Calculated properties

With BEEF-vdW on rev-vdW-DF2 geometries, we obtain for an ordered monolayer of the phosphonic acid C11H25O4P (R-PO(OH)2 → RPO3H* + ½ H2, R = 11-hydroxyundecyl) on bare Rh(111) (4.6 molecules per nm², 2 per cell) (remark: not checked against measurements) a SAM formation energy per molecule vs the unfunctionalized surface and gas-phase precursor (negative if exothermic) of -1.75 eV and a substrate workfunction (WF) before SAM deposition of 5.36 eV.
Calculations on an ordered monolayer of the phosphonic acid C7H9O3P (R-PO(OH)2 → RPO3H* + H*, R = benzyl, H* on a surface anion) on bare (101) surface of anatase TiO₂ (areal density 2.58 nm⁻², 1-molecule supercell) with optB88-vdW on rev-vdW-DF2 geometries (remark: not checked against measurements; protons moved, so the layer isn't quite the equation's product) yield a SAM formation energy per molecule vs the unfunctionalized surface and gas-phase precursor (negative if exothermic) of -2.88 eV.
Calculations on an ordered monolayer of the phosphonic acid C7H9O3P (R-PO(OH)2 → RPO3H* + ½ H2, R = benzyl) on adsorbate-free Ag(111) surface (areal density 4.63 nm⁻², 2-molecule supercell) with rev-vdW-DF2 (remark: not checked against measurements) yield a SAM formation energy per molecule vs the unfunctionalized surface and gas-phase precursor (negative if exothermic) of -1.48 eV, an areal reaction energy ΔE/A (uncoated surface and gas as reference, ΔE < 0 favorable) of -6.9 eV/nm² and a substrate workfunction (WF) before SAM deposition of 4.78 eV.
Calculations on an ordered monolayer of the sulfonic acid C8H18O3S (R-SO3H → RSO3* + H*, R = octyl, H* on a surface anion) on bare wurtzite ZnO(101̄0) (areal density 2.98 nm⁻², 1-molecule supercell) with BEEF-vdW on rev-vdW-DF2 geometries (remark: not checked against measurements) yield a SAM formation energy per molecule vs the unfunctionalized surface and gas-phase precursor (negative if exothermic) of -3.14 eV.